At the r2SCAN+rVV10 level, the reaction O-GeH3* + H2O → O-GeH2(OH)* + H2 (co-reactant's ligand exchange; following O-H* + Ge2H6 → O-GeH3* + GeH4; the grafted Ge is bonded to one O of the surface; GeH3 = germyl) on α-cristobalite SiO2(101) with 4.9 single silanols per nm² (1.63 nm² cell) (remark: charges from the smooth valence density) shows a net Bader charge of the reacting Ge at the TS of 1.84 e.